DFT results

La2ZnGa3Al4 (P-4m2, no. 115) by vdW-DF-C09 => energy of formation -0.46 eV per atom
TaTi2W3C3 (P3m1, no. 156) by AM05 (remark: doubtful: it includes the strain energy of another functional's geometry) => energy of formation -0.46 eV per atom
MgBeZn2Te4 (P3m1, no. 156) by r2SCAN+D3(BJ)-ATM => energy of formation -0.59 eV per atom
LaSc4P4As (Imm2, no. 44) by HSE06 => energy of formation -1.63 eV per atom